First-principles data

Q: What does HSE06 on r2SCAN geometries give for a Zn atom (neighbours O at 1.94, 2.07 and 2.08 Å; nearest metal In at 2.82 Å; 1.66 Å from the defect) with the most spin in its sphere at an O vacancy with one H 3.0 Å away (charge 0; as H on metal; the missing O was bonded to 1 In, 1 Ga and 1 Zn; the metals nearest to the vacant site are Zn at 1.7 Å, In at 2.1 Å, Ga at 2.5 Å, Zn at 3.2 Å and Zn at 3.5 Å) in non-crystalline InGaZnO4 formed by cooling at 270 kelvin per picosecond (remark: not checked against measurements; a learned potential made the glass; the isotropic part lacks core polarization; this form is never the stable one in HSE06)?
A: The isotropic ⁶⁷Zn hyperfine coupling constant is 407 MHz, the smallest-magnitude principal value of the ⁶⁷Zn hyperfine tensor is 396 MHz, the principal ⁶⁷Zn hyperfine coupling constant of intermediate magnitude is 397 MHz and the principal ⁶⁷Zn hyperfine coupling constant of largest magnitude is 428 MHz.

Task: estimate the LAK on r2SCAN geometries result for a Zn atom (neighbours O at 1.97, 1.98, 1.99 and 2.01 Å; nearest metal Ga at 2.83 Å; 5.25 Å from the defect) at an O vacancy with one H 2.2 Å away (charge 0; as H on metal; the missing O was bonded to 4 Zn; the metals nearest to the vacant site are Zn at 1.5 Å, Zn at 2.3 Å, Zn at 2.9 Å, Zn at 3.1 Å and Zn at 3.2 Å) in amorphous In-Ga-Zn oxide (In:Ga:Zn = 1:1:4) (remark: not checked against measurements; a learned potential made the glass; it may ionize in a larger cell; the isotropic part lacks core polarization; this form is never the stable one in HSE06).
Answer: isotropic ⁶⁷Zn hyperfine coupling constant 25.7 MHz, smallest-magnitude principal value of the ⁶⁷Zn hyperfine tensor 25.1 MHz, principal ⁶⁷Zn hyperfine coupling constant of intermediate magnitude 25.2 MHz and principal ⁶⁷Zn hyperfine coupling constant of largest magnitude 27.0 MHz